Calculated properties

| compound | functional | remark | work of separation [J/m²] |
|---|---|---|---|
| monoclinic tantalum diantimonide (20-1)/cubic barium telluride (100) | r2SCAN+rVV10 | this method failed a lab check: work of separation | 0.46 |